Computed values

When AgCuZn2 (I-4m2, no. 119) is calculated with r²SCAN, the lattice parameter a is 3.706 angstrom and the unit-cell parameter c is 8.191 angstrom.
When Cu2CdSnSe4 (I-42m) is measured, a = 5.834 Å (tetragonal). We ran r²SCAN on stannite Cu2CdSnSe4 (I-42m) and found that its lattice parameter a is 5.856 angstrom and its unit-cell parameter c is 11.46 angstrom.
We ran r2SCAN+D3(BJ) on a substitutional Pb impurity at the In site in InGeTe (R-3m, no. 166) (1/8 substitution) and found that its lattice parameter a is 4.217 angstrom, its unit-cell parameter c is 36.94 angstrom, its average of the 4 shortest interatomic distances from the doping site is 2.918 angstrom and its atomic volume change ΔΩ/Ω_0 is 1.281 %.
We ran r²SCAN on a substitutional Fe impurity at the Al site (site 4 of 4) in Ta2NbAl9 (I4/mmm, no. 139) (1/36 substitution) and found that its lattice parameter a is 3.837 angstrom, its unit-cell parameter c is 25.54 angstrom, its average of the 12 shortest interatomic distances from the doping site is 2.804 angstrom and its atomic volume change ΔΩ/Ω_0 is -0.071 %.
We ran r²SCAN on In2CuAu3Sn3 (P3m1, no. 156) and found that its lattice parameter a is 4.611 angstrom and its unit-cell parameter c is 11.18 angstrom.
We ran r²SCAN on a substitutional Mn impurity at the Fe site in FeNi6Ge (P4/mmm, no. 123) (1/4 substitution) and found that its lattice parameter a is 3.538 angstrom, its unit-cell parameter c is 7.041 angstrom, its average of the 12 shortest interatomic distances from the doping site is 2.507 angstrom and its atomic volume change ΔΩ/Ω_0 is 0.363 %.
We ran r²SCAN on Ir substituting for Co in Fe6CoGe (P4/mmm) (1 in 4) and found that its lattice parameter a is 4.090 angstrom, its unit-cell parameter c is 5.757 angstrom, its average of the 8 shortest interatomic distances from the doping site is 2.525 angstrom and its atomic volume change ΔΩ/Ω_0 is 1.458 %.
When a substitutional Zn impurity at the Sn site in Pd9Sn2Bi (P4/mmm, no. 123) (1/4 substitution) is calculated with r²SCAN, the lattice parameter a is 4.018 angstrom, the unit-cell parameter c is 12.01 angstrom, the average of the 12 shortest interatomic distances from the doping site is 2.794 angstrom and the atomic volume change ΔΩ/Ω_0 is -1.553 %.